formula  case  method  remark  total energy difference, heaped or upright configuration minus flat-lying configuration [eV]
Zn_4 on single-layer WS2  no reaction with the surface  DFT-PBEsol  the same calculation in r2SCAN+rVV10 missed its lab check  -0.23